Calculated properties

crystal & space group & method & remark & KCl–KI mixing energy (Fm-3m endmembers as reference) [meV per atom] \\
\hline
K4I3Cl & No. 221 & PBE+D3(BJ) & doubtful: it includes the strain energy of another functional's geometry & 35.59 \\